Compound, Space group, Case, Functional, Result
BaSi₄O₉, P321, -, DD-r²SCANH with spin-orbit coupling, calculated band gap 8.40 eV
Ni₄Al, I4/m, (001) facet, r2SCAN, E_surf 2.45 J/m^2
Ru2WSi, P4/mmm, (102) surface, r2SCAN, r²SCAN adsorption energy of H -1.03 eV
ordered Sr₀.₂₅Ca₀.₇₅O, Cmmm, -, r2SCAN, mass density 3.86 g/cm³; decomposition energy ΔEd (compound minus competing phases) 29 meV per atom; crystal binding energy relative to isolated atoms 5.55 eV per atom
GaSBr7, Pc, -, HSE06, calculated band gap 3.10 eV
Hf2SiPTe2, P-4m2, -, r²SCAN+rVV10, calculated band gap 0.00 eV
Pt₄Si, P4/nmm, (113) facet, RPBE, RPBE adsorption energy of CO -1.64 eV
CdAlBiTe, R3m, -, "the study of doping limits (r²SCAN, against HSE06's band edges)", "E_CBM − E_pin for n-type doping -0.51 eV; p-type pinning energy relative to the VBM 0.19 eV; higher of the two doping limits, each measured into the gap from its band edge 0.19 eV"